First-principles data

1. K2SrCr2O8 (R-3m): r2SCAN nearest neighbours (Cr–O) 1.63 Å, nearest neighbours (Sr–O) 2.60 Å, nearest neighbours (K–O) 2.64 Å